- antiferroelectric PZO, N incorporated on the O sublattice (N_O), on the 4f site coordinated by 2 Zr at 2.05 Å on average: r2SCAN with HSE06 band edges (remark: an unsure finite-size correction; the host's gap is unsure; this method missed its lab check) transition level ε(5+/2+) measured from the VBM 1.08 eV, transition level ε(5+/2+) measured down from the CBM 2.77 eV
- additional iridium atom in the amorphous La2O3 matrix, mean over the most stable site of each cell: HSE06 on r2SCAN geometries (remark: not checked against measurements; a learned potential made the glass; charge or spin leaves the guest in some cells) transition level ε(+/0) measured from the VBM 3.25 eV
- magnesia [#225], N incorporated on the O sublattice (N_O), spin magnetic moments of 1 and 0 μB in charge states +4 and +3, respectively: HSE06 (remark: it has rearranged away from the named sites; an unsure charge correction) transition level ε(4+/3+) measured from the VBM 0.22 eV, transition level ε(4+/3+) measured down from the CBM 6.32 eV
- C [Fd-3m], Sc on C's site, net spin 1 μB at charge 0 and 0 μB at charge -1: r2SCAN (remark: this method missed its lab check) transition level ε(0/−) measured from the VBM 1.61 eV, transition level ε(0/−) measured down from the CBM 2.75 eV
- InAl3P4 [P-43m], interstitial Ar, an ordered alloy: HSE06 (remark: the carriers may be the host's own; a lower state may be missing; the host's gap may be too narrow; this method missed its lab check) transition level ε(2+/0) measured from the VBM 0.74 eV, transition level ε(2+/0) measured down from the CBM 1.66 eV
- interstitial Ni atom in a-SiC:H with 42% H, mean over the most stable site of each cell: HSE06 on r2SCAN geometries (remark: not checked against measurements; the glass is a bond-switching model) transition level ε(2+/+) measured from the VBM 0.22 eV, transition level ε(+/0) measured from the VBM 0.59 eV, transition level ε(0/−) measured from the VBM 2.64 eV
- silicon carbodiimide nitride [#41], Sc incorporated on the C sublattice (Sc_C): r2SCAN with HSE06 band edges (remark: less sure for a partly filled d or f shell; a charge may not be stable; the host's gap may be too narrow; this method missed its lab check) transition level ε(2+/+) measured from the VBM 1.60 eV, transition level ε(2+/+) measured down from the CBM 4.17 eV, transition level ε(+/0) measured from the VBM 1.67 eV, transition level ε(+/0) measured down from the CBM 4.11 eV
- bixbyite In2O3 [Ia-3], interstitial N, net spin 1 μB at charge +4 and 0 μB at charge +3, in a metastable form at charge +3: HSE06 (remark: the same atoms are lower as another defect; the host itself traps this carrier about as well) transition level ε(4+/3+) measured from the VBM 0.39 eV, transition level ε(4+/3+) measured down from the CBM 2.21 eV
- MgZn3Se4 [P-43m], W on Mg's site, an ordered alloy: r2SCAN with HSE06 band edges (remark: spin-orbit coupling matters here, and is left out; less sure for a partly filled d or f shell; a charge may not be stable; an unsure finite-size correction; the host's gap may be too narrow) transition level ε(3+/2+) measured from the VBM 0.01 eV, transition level ε(3+/2+) measured down from the CBM 2.63 eV
- w-aluminum nitride, C incorporated on the Al sublattice (C_Al), spin magnetic moments of 0 and 1 μB in charge states +1 and 0, respectively: DD-r2SCAN transition level ε(+/0) measured from the VBM 4.19 eV, transition level ε(+/0) measured down from the CBM 2.46 eV
- α-aluminum oxide [#167], Ir at an interstitial site (Ir_i), global-minimum configuration found for each charge state: DD-r2SCAN (remark: not checked against measurements) transition level ε(2+/+) measured from the VBM 5.81 eV, linear pressure coefficient of ε(+2/+1) − E_VBM 7 meV/GPa, d(E_C − E_T)/dp, +2/+1 level 43 meV/GPa
- luzonite-type AlGa3As4, Cl at an interstitial site (Cl_i), ordered phase of the alloy: G₀W₀@r2SCAN + r2SCAN relaxation energies (remark: a lower state may be missing; not converged with the cell's size; not checked against measurements) transition level ε(+/−) measured from the VBM 1.05 eV
- rutile stannic oxide, vanadium incorporated on the Sn sublattice, global-minimum configuration found for each charge state: DD-r2SCAN (remark: not checked against measurements) transition level ε(0/−) measured from the VBM 3.17 eV, linear pressure coefficient of ε(0/-1) − E_VBM 30 meV/GPa, d(E_C − E_T)/dp, 0/-1 level 24 meV/GPa
- rhombohedral antimony(III) telluride, Co incorporated on the Sb sublattice (Co_Sb): r2SCAN+rVV10 with HSE06 band edges (remark: an unsure finite-size correction; spin-orbit coupling matters here, and is left out; less sure for a partly filled d or f shell; a charge may not be stable; this method missed its lab check) transition level ε(−/2−) measured from the VBM 0.17 eV, transition level ε(−/2−) measured down from the CBM 0.26 eV
- hafnon (hafnium orthosilicate), Si on the Hf site (Si_Hf), spin magnetic moments of 1 and 0 μB in charge states +1 and 0, respectively: DD-r2SCAN (remark: the same atoms are lower as another defect) transition level ε(+/0) measured from the VBM 1.39 eV, transition level ε(+/0) measured down from the CBM 7.19 eV
- interstitial Pt inside the layer in free-standing monolayer 2H-MoTe2: rev-vdW-DF2 (remark: such values missed their lab check) transition level ε(0/−) measured from the VBM 0.99 eV, transition level ε(0/−) measured down from the CBM 0.12 eV, ε(0/-1) vs. vacuum -4.09 eV, transition level ε(−/2−) measured from the VBM 1.63 eV, transition level ε(−/2−) measured down from the CBM -0.52 eV, ε(-1/-2) vs. vacuum -3.45 eV
- rhombohedral yttrium oxyfluoride, Se incorporated on the O sublattice (Se_O): G₀W₀@r2SCAN + r2SCAN relaxation energies (remark: the carriers may be the host's own; a charge may not be stable; the host's gap may be too narrow; the carriers probably lie mostly on the host's atoms; not converged with the cell's size; not checked against measurements) transition level ε(0/−) measured from the VBM 6.75 eV
- 3C-silicon carbide, vacancy-N pair (V_Si–N_C), global-minimum configuration found for each charge state: HSE06 (remark: the spin is unsure; not checked against measurements) transition level ε(+/0) measured from the VBM 0.10 eV, linear pressure coefficient of ε(+1/0) − E_VBM 1 meV/GPa, d(E_C − E_T)/dp, +1/0 level -3 meV/GPa
- HZO [#7], Ti-Ga pair (Ti_Hf–Ga_Hf), ordered alloy, lowest-energy configuration for each charge state: r2SCAN (remark: the pair may not be bound; its two charges lie on unlike sites or axes; not checked against measurements) transition level ε(−/2−) measured from the VBM 3.52 eV, linear pressure coefficient of ε(-1/-2) − E_VBM 18 meV/GPa, d(E_C − E_T)/dp, -1/-2 level -5 meV/GPa
- zinc blende ZnS [#216], Sc incorporated on the Zn sublattice (Sc_Zn): r2SCAN with HSE06 band edges + a polaron self-interaction correction (remark: less sure for a partly filled d or f shell; the host's gap may be too narrow; this method missed its lab check) transition level ε(+/0) measured from the VBM 2.63 eV, transition level ε(+/0) measured down from the CBM 0.74 eV; vs experimental value: ZnS (phase not stated): defect level below the conduction band = 0.35 eV (for Sc, donor, Zn site), defect level below the conduction band = 0.35 eV (for Sc, donor, on Zn site)
- Zn4SeS3 [#215], Mg at an interstitial site (Mg_i), ordered phase of the alloy: G₀W₀@r2SCAN + r2SCAN relaxation energies (remark: a lower state may be missing; the guest may have taken a host atom's site; the host's gap may be too narrow; not converged with the cell's size; not checked against measurements) transition level ε(2+/0) measured from the VBM 2.69 eV
- zinc-blende AlAs [F-43m], Al on As's site, net spin 2 μB at charge 0 and 1 μB at charge -1: HSE06 transition level ε(0/−) measured from the VBM 1.15 eV, transition level ε(0/−) measured down from the CBM 0.93 eV
- Al8SbAs7 [#216], K at an interstitial site (K_i), ordered phase of the alloy: DD-RSH-CAM + a hydrogenic model with r2SCAN's band mass (remark: a lower state may be missing; this method missed its lab check) transition level ε(+/0) measured from the VBM 1.75 eV, transition level ε(+/0) measured down from the CBM 0.03 eV
- ceria (CeO$_2$) [No. 225], substitutional Ag on the Ce site: r2SCAN with HSE06 band edges (remark: less sure for a partly filled d or f shell; r2SCAN misplaces the host's 4f levels; a charge may not be stable; the host's gap may be too narrow) transition level ε(−/2−) measured from the VBM 1.91 eV, transition level ε(−/2−) measured down from the CBM 1.72 eV, transition level ε(2−/3−) measured from the VBM 1.98 eV, transition level ε(2−/3−) measured down from the CBM 1.65 eV
- zinc-blende AlP [F-43m], B on P's site: DD-RSH-CAM transition level ε(+/0) measured from the VBM 0.26 eV, transition level ε(+/0) measured down from the CBM 2.23 eV
- monoclinic hafnia, N-Ti pair (N_i–Ti_Hf), M_tot = 0 μ_B at q = +3, M_tot = 1 μ_B at q = +2, metastable state at q = +2: DD-r2SCAN (remark: it has rearranged away from the named sites) transition level ε(3+/2+) measured from the VBM 3.52 eV, transition level ε(3+/2+) measured down from the CBM 3.06 eV
- Pb on W's site in free-standing monolayer 2H-WSe2: r2SCAN+rVV10 with spin–orbit coupling (remark: such values missed their lab check) transition level ε(−/2−) measured from the VBM 1.55 eV, transition level ε(−/2−) measured down from the CBM -0.14 eV, ε(-1/-2) vs. vacuum -3.54 eV
- tungsten(VI) oxide [#14], Pd at an interstitial site (Pd_i): HSE06 (remark: a lower state may be missing; less sure for a partly filled d or f shell; a charge may not be stable; the host's gap is unsure; this method missed its lab check) transition level ε(4+/3+) measured from the VBM 1.51 eV, transition level ε(4+/3+) measured down from the CBM 1.65 eV, transition level ε(3+/2+) measured from the VBM 1.70 eV, transition level ε(3+/2+) measured down from the CBM 1.47 eV
- 1T-hafnium disulphide, vanadium incorporated on the Hf sublattice: DD-RSH-CAM (remark: less sure for a partly filled d or f shell; this method missed its lab check) transition level ε(0/−) measured from the VBM 0.13 eV, transition level ε(0/−) measured down from the CBM 1.94 eV
- tetragonal BTO [#99], Ag incorporated on the Ba sublattice (Ag_Ba): DD-RSH-CAM (remark: the perfect host is probably unstable at 0 K; less sure for a partly filled d or f shell; this method missed its lab check) transition level ε(+/−) measured from the VBM 1.26 eV, transition level ε(+/−) measured down from the CBM 3.05 eV
- rutile magnesium fluoride [#136], Se incorporated on the F sublattice (Se_F): HSE06 (remark: an unsure finite-size correction; the carriers may be the host's own; a charge may not be stable; the host's gap may be too narrow; not checked against measurements) transition level ε(5+/4+) measured from the VBM 0.47 eV, transition level ε(5+/4+) measured down from the CBM 8.99 eV
- Ge4SeS3 [P-1], interstitial Si, an ordered alloy: r2SCAN+rVV10 with HSE06 band edges (remark: a lower state may be missing) transition level ε(2+/2−) measured from the VBM 0.77 eV, transition level ε(2+/2−) measured down from the CBM 0.85 eV